With r2SCAN+D3(BJ), we obtain for a Rh dopant on a Ta site (site 1 of 2) in 6R-TaSe2 (substitution level 1/8) (remark: doubtful: the cells may differ in a second way, such as a distortion that only some of them made, so their differences needn't come from the stated change) a density of states within about 0.4 eV of the Fermi level of 0.435 states/eV per atom.